Calculated properties

## OH-terminated amorphous SiO2 (4.1 OH nm⁻²), band of the bend of OH bonded to Si (mixed with the motion of the slab's own bonds; the 3rd highest in wavenumber of 3 such; one mode per cell) at the reacting site before the step O-H* + SiMe3(NMe2) → O-SiMe2(NMe2)* + CH4, 1.5 nm² supercell
rev-vdW-DF2 results
remark: such values missed their lab check in r2SCAN+rVV10; one small patch, and a learned potential made the glass; less sure, as it couples to atoms that were held
harmonic frequency: 818 cm-1